ordered Hf₀.₅Zr₀.₅O₂ in Pc, pair made of Hf-site Mg and a vacancy on the O sublattice, polar orthorhombic phase, Hf and Zr in alternate (001) planes, charge +1, spin 1/2, on the O site with 2 Hf and 1 Zr at a mean 2.11 Å, about C1 symmetry, nucleus: O with 1 Mg at 2.06 Å, 2 Zr at 2.10 to 2.23 Å and 1 Hf at 2.21 Å, 2.84 Å from the atom with the most spin by HSE06 (remark: this charge is never the stable one) → net p spin on the atom (in its PAW sphere) 0.018 electrons